DFT results

We ran r2SCAN+U on Ag3Cu8AuO6 [P-1] and found that its volume is 14 Å^3/atom.

When rhombohedral O6 Sc1 V2 Zr1 [R3] is calculated with r2SCAN, the maximum on-site magnetic moment is 1.83 μ_B, the μ_0M_s is 0.00 T and the ferromagnetic stabilization energy relative to the lowest competing magnetic order is -4 meV per magnetic atom.

We ran Boltzmann equation in PET-MAD, on a structure that the potential relaxed and DFT didn't on Mg2BeTeSe2 [P3m1] (temperature: 300) and found that its mean LTC at 300 K (phonon Boltzmann equation, machine-learned force field) is 19.77 W m⁻¹ K⁻¹, its MLIP-BTE lattice thermal conductivity κL in the best-conducting direction at 300 K is 22.24 W m⁻¹ K⁻¹, its phonon thermal conductivity κph in the direction where it is lowest, from the Boltzmann equation with an ML potential at 300 K is 14.85 W m⁻¹ K⁻¹, its κph anisotropy ratio (max/min, 300 K, MLFF + BTE) is 1.50, its mean phonon thermal conductivity κph at 300 K for isotopically pure material (Boltzmann transport, machine-learned force field) is 21.81 W m⁻¹ K⁻¹ and its average phonon linewidth as a percentage of frequency at 300 K from a BTE calculation with a machine learning potential (MLP) is 0.68 %.

When monoclinic Al1 Ge1 O3 [C2/m] is calculated with G0W0@r2SCAN, with spin-orbit coupling where it matters, averaged at 300 K, over all directions, the average hole effective mass (G0W0) is 1.44 m_e.

We ran r2SCAN+U on tetragonal Cu1 O2 Pd1 [P42/mmc] (temperature: 300) and found that its four-phonon scattering fraction for heat-carrying modes at 300 K from the Boltzmann transport equation with r2SCAN+U is 8.9 %, its MFP above which phonons contribute half of κL at 300 K from the Boltzmann transport equation with r²SCAN+U is 157.9 nm and its Δκ_lat/κ_lat on full isotopic enrichment of every element (r2SCAN+U, 300 K) is 5.8 %.

We ran a photodiode's simulation (drift-diffusion, with HSE06's gap and AMSET on r2SCAN's bands) on monoclinic As8 Cd2 Cl12 Hg13 [P21/c] and found that its photodiode f_3dB is 0.61 GHz, its bandwidth-efficiency product is 0.61 GHz, its J_sat is 61.8 A/cm² and its quantum efficiency at a wavelength of 355 nm is 100 %.

When tetragonal Cd1 Zr1 [P4/mmm] is calculated with r2SCAN, the ρ_calc is 7.84 g cm⁻³, the E_coh is 3.53 eV per atom and the DOS at EF is 0.576 per eV per atom.

We ran r2SCAN+rVV10 on CsCl-type CsF [Pm-3m] and found that its net magnetic moment μ is 0.0 μ_B/atom.

We ran r2SCAN on TiNb2Mo3Ga2 [C2] and found that its volume is 16 Å^3/atom.

When tetragonal Al1 B1 Cs2 O8 Ti2 [I-42d] is calculated with r2SCAN, the ρ_calc is 3.57 g cm⁻³, the decomposition energy (negative if stable) is 34 meV per atom and the E_coh is 6.02 eV per atom.

When cubic Cu2 Li1 Si1 [Fm-3m] is calculated with r2SCAN, the net magnetic moment μ is 0.0 μ_B/atom.

When trigonal Ba1 Mg2 Sb2 [P-3m1] (temperature: 300, bands: hse06, carriers: electrons, doping: 19) is calculated with strained cells' levels (r2SCAN, without spin-orbit coupling), the deformation potential Ξ of the conduction band is 2.6 eV.

When rhombohedral Gd1 O2 Rb1 [R-3m] (temperature: 300) is calculated with Boltzmann equation in PET-OMat, on a structure that the potential relaxed and DFT didn't, the mean LTC at 300 K (phonon Boltzmann equation, machine-learned force field) is 4.77 W m⁻¹ K⁻¹, the MLIP-BTE lattice thermal conductivity κL in the best-conducting direction at 300 K is 5.71 W m⁻¹ K⁻¹, the phonon thermal conductivity κph in the direction where it is lowest, from the Boltzmann equation with an ML potential at 300 K is 2.90 W m⁻¹ K⁻¹, the κph anisotropy ratio (max/min, 300 K, MLFF + BTE) is 1.97, the mean phonon thermal conductivity κph at 300 K for isotopically pure material (Boltzmann transport, machine-learned force field) is 4.82 W m⁻¹ K⁻¹ and the average phonon linewidth as a percentage of frequency at 300 K from a BTE calculation with a machine learning potential (MLP) is 2.95 %.

We ran r2SCAN+rVV10 on monoclinic Al2 As3 Tl1 [Cc] and found that its ρ_calc is 5.39 g cm⁻³, its decomposition energy (negative if stable) is 47 meV per atom and its E_coh is 3.54 eV per atom.

We ran r2SCAN on orthorhombic Ga1 Nb1 Si1 [Cmcm] and found that its ΔEf is -0.5 eV per atom.

We ran r2SCAN on tetragonal K2 Sn1 Te5 [I4/mcm] and found that its net magnetic moment μ is 0.0 μ_B/atom.

When tetragonal Ba2 Cu1 O3 [P42/mmc] is calculated with r2SCAN+U, the net magnetic moment μ is 0.0 μ_B/atom.

We ran r2SCAN+U on monoclinic Mn1 O4 Pd1 [P2/m] and found that its B0 is 220 GPa.

We ran HSE06 on hexagonal diarsenic trisulfide [P63cm] and found that its theoretical band gap Eg is 2.3 eV. As measured, As2S3 (monoclinic, P21/c) has a band gap of 2.5 eV.

We ran r2SCAN on orthorhombic Ag1 Lu1 Mg4 S6 [Fddd] (temperature: 300) and found that its r2SCAN BTE lattice thermal conductivity along c at 300 K is 1.67 W m⁻¹ K⁻¹.

We ran r2SCAN on triclinic Al1 Cr2 Ga2 La3 O12 [P1] and found that its maximum on-site magnetic moment is 2.35 μ_B, its μ_0M_s is 0.00 T and its ferromagnetic stabilization energy relative to the lowest competing magnetic order is -1 meV per magnetic atom.

When the (31-1) surface of monoclinic Ca4 F8 N9 Na3 [C2/m] is calculated with r2SCAN, the surface energy per unit area is 0.3 J m-2.

We ran r2SCAN on rhombohedral Be4 Te5 Zn1 [R3m] and found that its ρ_calc is 5.16 g cm⁻³, its decomposition energy (negative if stable) is 19 meV per atom and its E_coh is 3.27 eV per atom.

When GeSiBr [P63/mmc] (temperature: 300, bands: hse06, carriers: electrons, doping: 19) is calculated with perturbation theory (r2SCAN), the clamped-ion permittivity ε∞ used for AMSET transport calculations is 7.1.